First-principles data

trigonal Co$_{2}$NiPt$_{3}$ (P$\bar{3}$m1, #164)
functional: TPSS
remark: doubtful: it includes the strain energy of another functional's geometry
formation energy from the elements: 0.05 eV atom⁻¹